[ωB97M-V//ωB97X-D3(BJ)] gas-phase dissociation Ge(Me-amd)2⁺ → Ge(Me-amd) + Me-amd⁺ (rearranged), Me-amd: N,N'-dimethylacetamidinato (remark: not checked against measurements): E_diss at 0 K = 4.87 eV
[RPBE//rev-vdW-DF2] Cu(CF3C(O)CC(CF3)O)(vtms) adsorbed on Al/Cu-terminated θ-CuAl2(101), vtms: vinyltrimethylsilane, SiC5H12 (remark: the same calculation in rev-vdW-DF2 missed its lab check; a bond is so stretched that an adsorbate may be little more than its pieces): E_f vs. Cu(s), CH4(g), SiH4(g), H2O(g), HF(g) and H2(g) = 15.56 eV